First-principles data

With r2SCAN meta-GGA, we obtain for CaNi₃ intermetallic (R3̄m) a heat of formation of -0.12 eV per atom.
With r²SCAN+rVV10, we obtain for Ga₄SnSb₂Te (I4̄) a volumetric mass density of 5.51 g/cm³ and an E_coh of 3.14 eV per atom.
With r2SCAN meta-GGA, we obtain for the (001) facet of ScHfSi₂ (scandium hafnium silicide) (Amm2) a surface formation energy of 1.68 J/m2.
With r2SCAN meta-GGA, we obtain for Y₂NiOs₃ intermetallic (P6₃/mmc) a bulk elastic modulus of 196 GPa.